First-principles data

Cd2FeGeO4 (P1) by r2SCAN+U → conduction-band effective mass 0.83 m0
MgTiPd2Sb2 (I-42d) by r2SCAN → conduction-band effective mass 1.30 m0
HfTaMoO6 (P-31c) by r2SCAN+U → conduction-band effective mass 1.30 m0
TlLu(SeO4)2 (P-3m1) by r2SCAN → conduction-band effective mass 0.61 m0
RhSeBr (P21/m) by r2SCAN+rVV10 → conduction-band effective mass 0.47 m0
Ag3PS3 (R3c) by r2SCAN → conduction-band effective mass 0.52 m0
Ba2Te2S5 (P-1) by r2SCAN+rVV10 → conduction-band effective mass 1.30 m0
C3HClS3 (P2_1/c) by r2SCAN+rVV10 → conduction-band effective mass 2.90 m0
Sn2OF2 (P2_1/m) by r2SCAN+rVV10 → conduction-band effective mass 0.71 m0
Sr2HgAsP (Cmc2_1) by r2SCAN+rVV10 → conduction-band effective mass 0.15 m0
K2CoSi3O8 (P1) by r2SCAN+U → conduction-band effective mass 0.49 m0
MgCoF6 (P-31c) by r2SCAN+U → conduction-band effective mass 37.00 m0
CH2ClHgN5 (P2_1/c) by r2SCAN+rVV10 → conduction-band effective mass 0.65 m0
RbPoS3 (P-1) by r2SCAN+rVV10 → conduction-band effective mass 0.55 m0
Hg2CdF6 (P42/mnm) by r2SCAN → conduction-band effective mass 0.41 m0
Tl2CmP2S7 (C2/m) by r2SCAN+rVV10 → conduction-band effective mass 1.20 m0
Fe3O4 (P2/m) by r2SCAN+U → conduction-band effective mass 3.60 m0
rock-salt InN by r2SCAN → conduction-band effective mass 0.10 m0; vs expt.: InN (wurtzite, P63mc): electron mass 0.07 m_e
C10H13NO5Rh (P-1) by r2SCAN+rVV10 → conduction-band effective mass 7.00 m0
Li2GaVO4 (P-1) by r2SCAN+U → conduction-band effective mass 4.70 m0
Fe2Cr3O12 (P-1) by r2SCAN+U → conduction-band effective mass 18.00 m0
SrCmIO6 (P-31c) by r2SCAN → conduction-band effective mass 0.66 m0
Pb3Te2Cl2 (C2/m) by r2SCAN+rVV10 → conduction-band effective mass 0.27 m0
BaCaBiBr (R-3m) by r2SCAN+rVV10 → conduction-band effective mass 0.75 m0